Crystal & Theory & Mean atomic volume [Å3/atom] \\
\hline
Rb2AgInCl6 double perovskite & PET-MAD-S 1.6 (machine-learned potential) & 28.2 \\